Calculated properties

NbS2H [R3m] / PET-MAD-S 1.6+D3(BJ) (machine-learned potential) / Hill shear modulus 29.91 GPa / Young's modulus (Voigt–Reuss–Hill average) 76.29 GPa / elastic stiffness constant C11 237.6 GPa / elastic stiffness constant C12 78.55 GPa / elastic stiffness constant C13 14.62 GPa / elastic stiffness constant C33 34.96 GPa
CdHgZn2Te4 [P3m1] / PBEsol / Hill shear modulus 17.24 GPa / Young's modulus (Voigt–Reuss–Hill average) 45.82 GPa / elastic stiffness constant C11 66.89 GPa / elastic stiffness constant C12 33.91 GPa / elastic stiffness constant C13 28.44 GPa